Simulation summary

1. a 5-atom Ni cluster on monolayer MoS2, unreacted with the surface: r2SCAN+rVV10 (remark: this method missed its lab check) energy of the heaped or upright form less the flat-lying form 0.67 eV
2. Rh3 on θ-TaN(0001) terminated by a full NH layer in place of the next N, non-reacted adsorption configuration: RPBE (remark: the same calculation in r2SCAN+rVV10 missed its lab check; rests on an intact structure that is metastable against reacting with the surface; an idealized termination) energy of the heaped or upright form less the flat-lying form -1.26 eV
3. cluster of 5 Ir atoms on pristine, unpassivated wurtzite ZnO(10-10), non-reacted adsorption configuration: r2SCAN+rVV10 (remark: this method missed its lab check; a larger cell may hold a lower, longer shape; rests on an intact structure that is metastable against reacting with the surface; the flat form isn't level) energy of the heaped or upright form less the flat-lying form 0.27 eV
4. Ir_6 cluster on the clean Ti-terminated TiN(111) surface, non-reacted adsorption configuration: RPBE (remark: the same calculation in r2SCAN+rVV10 missed its lab check; a larger cell may hold a lower, longer shape; the slab's magnetism may be an artefact) energy of the heaped or upright form less the flat-lying form 3.51 eV
5. Pd_3 on clean AlN(10-10), non-reacted adsorption configuration: r2SCAN+rVV10 (remark: this method missed its lab check) energy of the heaped or upright form less the flat-lying form 1.32 eV
6. a 3-atom Co cluster on Ru(0001), with a quarter layer of O in hcp hollows (2×2), unreacted with the surface: r2SCAN+rVV10 (remark: this method missed its lab check; the program warned about an electronic state; the slab's magnetism may be an artefact) energy of the heaped or upright form less the flat-lying form 1.80 eV
7. Au_6 on clean GaAs(110), non-reacted adsorption configuration: HSE06+D3(BJ)//r2SCAN+rVV10 (remark: the same calculation in r2SCAN+rVV10 missed its lab check; the flat form isn't level) energy of the heaped or upright form less the flat-lying form 0.39 eV
8. Ni_5 on clean tetragonal W2N(001) (β-Mo2N structure), non-reacted adsorption configuration: r2SCAN+rVV10 (remark: this method missed its lab check; rests on an intact structure that is metastable against reacting with the surface; the slab's magnetism may be an artefact; the surface is metastable, as it has a lower form) energy of the heaped or upright form less the flat-lying form 1.45 eV
9. Cu_6 on H-terminated α-cristobalite SiO2(101) (Si-H density 4.9 nm⁻²), non-reacted adsorption configuration: rev-vdW-DF2 (remark: the same calculation in r2SCAN+rVV10 missed its lab check; rests on an intact structure that is metastable against reacting with the surface; the flat form isn't level) energy of the heaped or upright form less the flat-lying form -0.44 eV
10. Ag_4 on clean GaN(10-10), non-reacted adsorption configuration: r2SCAN+rVV10 (remark: this method missed its lab check) energy of the heaped or upright form less the flat-lying form 0.52 eV
11. In_4 supported on single-layer h-BN, non-reacted adsorption configuration: PBEsol (remark: the same calculation in r2SCAN+rVV10 missed its lab check) energy of the heaped or upright form less the flat-lying form 0.41 eV
12. 1T-SnS2-monolayer-supported Ru4 cluster, non-reacted adsorption configuration: r2SCAN+rVV10 (remark: this method missed its lab check; rests on an intact structure that is metastable against reacting with the surface; the flat form isn't level) energy of the heaped or upright form less the flat-lying form 1.98 eV
13. Ni_6 cluster on monolayer MoSe2, non-reacted adsorption configuration: rev-vdW-DF2 (remark: the same calculation in r2SCAN+rVV10 missed its lab check; the flat form isn't level) energy of the heaped or upright form less the flat-lying form -0.61 eV
14. Cu_3 cluster on monolayer WSe2, non-reacted adsorption configuration: r2SCAN+rVV10 (remark: this method missed its lab check; the program warned about an electronic state) energy of the heaped or upright form less the flat-lying form -0.24 eV
15. 6-atom Ru nanocluster on adsorbate-free beta-Si3N4(0001), non-reacted adsorption configuration: r2SCAN+rVV10 (remark: this method missed its lab check; the surface is metastable, as it has a lower form) energy of the heaped or upright form less the flat-lying form 1.13 eV
16. cluster of 3 Co atoms on the bare monoclinic HfO2(-111) surface, non-reacted adsorption configuration: r2SCAN+rVV10 (remark: this method missed its lab check; the heaped form may be barely stable, or a saddle) energy of the heaped or upright form less the flat-lying form 0.74 eV
17. a 3-atom Cu cluster on Pt(111), unreacted with the surface: r2SCAN+rVV10 (remark: this method missed its lab check; the program warned about an electronic state) energy of the heaped or upright form less the flat-lying form 1.54 eV
18. 4-atom Fe nucleus on a W(110) substrate, non-reacted adsorption configuration: r2SCAN+rVV10 (remark: this method missed its lab check) energy of the heaped or upright form less the flat-lying form 1.86 eV
19. a 5-atom Al cluster on bare InP(110), unreacted with the surface: r2SCAN+rVV10 (remark: this method missed its lab check; may include a change of the surface itself; rests on an intact structure that is metastable against reacting with the surface; the flat form isn't level) energy of the heaped or upright form less the flat-lying form 0.42 eV
20. 4-atom Au nucleus on a Cu(111) substrate, non-reacted adsorption configuration: RPBE (remark: the same calculation in r2SCAN+rVV10 missed its lab check; a larger cell may hold a lower, longer shape) energy of the heaped or upright form less the flat-lying form 0.44 eV
21. Mo_4 on clean TaC(100), non-reacted adsorption configuration: RPBE (remark: the same calculation in r2SCAN+rVV10 missed its lab check) energy of the heaped or upright form less the flat-lying form 2.56 eV
22. 4-atom Ni nucleus on an Ag(111) substrate, non-reacted adsorption configuration: RPBE (remark: the same calculation in r2SCAN+rVV10 missed its lab check) energy of the heaped or upright form less the flat-lying form -0.15 eV
23. 2-atom Au nucleus on an Ir(111) substrate, non-reacted adsorption configuration: PBEsol (remark: the same calculation in r2SCAN+rVV10 missed its lab check) energy of the heaped or upright form less the flat-lying form 1.48 eV
24. a 4-atom Al cluster on Si(111), with one CH3 on each top Si atom, unreacted with the surface: r2SCAN+rVV10 (remark: this method missed its lab check) energy of the heaped or upright form less the flat-lying form 0.07 eV
25. Mo_4 on clean MgO(100), non-reacted adsorption configuration: HSE06+D3(BJ)//r2SCAN+rVV10 (remark: the same calculation in r2SCAN+rVV10 missed its lab check; the program warned about an electronic state; the heaped form may be barely stable, or a saddle) energy of the heaped or upright form less the flat-lying form 1.42 eV
26. platinum cluster (n = 2) on a bare alpha-phase Al2O3(0001) substrate, non-reacted adsorption configuration: HSE06+D3(BJ)//r2SCAN+rVV10 (remark: the same calculation in r2SCAN+rVV10 missed its lab check; the flat form isn't level) energy of the heaped or upright form less the flat-lying form 0.70 eV
27. Ir_6 adsorbed on pristine rutile TiO2(110), non-reacted adsorption configuration: r2SCAN+rVV10 (remark: this method missed its lab check; the program warned about an electronic state; depends on the slab's thickness) energy of the heaped or upright form less the flat-lying form -0.66 eV
28. 2-atom Ir nanocluster on adsorbate-free beta-Mo2N(001), non-reacted adsorption configuration: r2SCAN+rVV10 (remark: this method missed its lab check; rests on an intact structure that is metastable against reacting with the surface; the slab's magnetism may be an artefact) energy of the heaped or upright form less the flat-lying form 1.73 eV
29. a 6-atom Mo cluster on bare α-MoO3(010), unreacted with the surface: r2SCAN+rVV10 (remark: this method missed its lab check; an atom lies within the surface; a larger cell may hold a lower, longer shape; the flat form isn't level) energy of the heaped or upright form less the flat-lying form -1.66 eV
30. Ag_4 cluster on monolayer WS2, non-reacted adsorption configuration: PBEsol (remark: the same calculation in r2SCAN+rVV10 missed its lab check) energy of the heaped or upright form less the flat-lying form -0.18 eV
31. 2-atom Ir nucleus on a Mo(110) substrate, non-reacted adsorption configuration: RPBE (remark: the same calculation in r2SCAN+rVV10 missed its lab check) energy of the heaped or upright form less the flat-lying form 3.79 eV
32. Co_5 on clean NiAl(110), non-reacted adsorption configuration: RPBE (remark: the same calculation in r2SCAN+rVV10 missed its lab check) energy of the heaped or upright form less the flat-lying form 0.10 eV